Simulation summary

crystal & system & functional & intrinsic atomic orbital partial charge on the central germanium atom [e] & q_IAO(leaving Ge) [e] \\
\hline
the third transition state in the aqueous cleavage of the Ge-Ge bond of GeH(GeH3)(OH)-GeH3 (a cluster model of germanium) by water (helped by NH3) & 3 further explicit waters, etchant at 1 mol/L, associative path; at this point: H transfer & ωB97M-V/SMD//B3LYP-D4 & 1.01 & -0.08 \\